First-principles data

With SCAN+rVV10, we obtain for ZrTe2 (R-3m) (at 1.5 GPa) a DOS within ~0.2 eV of EF of 0.261 states/eV per atom and an average vF of 5.156 10⁵ m/s.
Calculations on GaTi2Zn (I4/mmm, no. 139) (in the Ti2ZnSn lattice) with DFT (LDA) yield a DOS within ~0.2 eV of EF of 0.976 states/eV per atom and an average vF of 3.371 10⁵ m/s.
With BEEF-vdW, we obtain for Au4Sn3 (I4/mmm) a DOS within ~0.2 eV of EF of 0.381 states/eV per atom.
With LDA+SOC, we obtain for ZrPt2SSe5 (P3m1) a DOS within ~0.2 eV of EF of 0.153 states/eV per atom.